formula & space group & theory & density of states within about 0.2 eV of the Fermi level [states/eV per atom] \\
\hline
Ca3 La1 Te4 & Cmmm & HSE06 & 0.257 \\